1. O vacancy near the Al₂O₃/In-terminated InAs(001) interface, 4.5 Å into the amorphous Al2O3 from interface 2, the lower cation-terminated (001) face of InAs against Al2O3, at a site bonded to 3 Al: HISS (remark: one site in one model; shallow levels aren't counted; includes a wider rearrangement of the stack; a nearby site is lower; a lower state of another sort isn't counted; a lower structure may be missing) stable charge across the gap of InAs 2 e